- bare TiN(100) versus amorphous Si3N4 with 4.3 NH2 and 4.3 NH per nm², initial uptake of tricarbonyl(trimethylenemethane)ruthenium after the inhibitor thiophene (100 Pa; a layer with a one-molecule gap in each cell wherever it stays), precursor at 10 Pa: transition-state theory on rev-vdW-DF2//r²SCAN+rVV10 (no better than guessing on published processes) (remark: this method missed its lab check on sticking probabilities; first steps on ideal surfaces, not a film's selectivity; one patch of a glass that a learned potential made; the limits are for a further step that takes 1 s or no time; the slab has a lower form; this approach missed its lab check on selectivity) lower end of the estimated range of log10 of the TiN(100) versus Si3N4 uptake-rate ratio at 150 °C 3.8, lower end of the estimated range of log10 of the TiN(100) versus Si3N4 uptake-rate ratio at 250 °C 0.6, lower end of the estimated range of log10 of the TiN(100) versus Si3N4 uptake-rate ratio at 350 °C -1.6, upper-bound log10 uptake-rate ratio TiN(100)/Si3N4 at 150 °C 13.7, upper-bound log10 uptake-rate ratio TiN(100)/Si3N4 at 250 °C 12.0, upper-bound log10 uptake-rate ratio TiN(100)/Si3N4 at 350 °C 9.7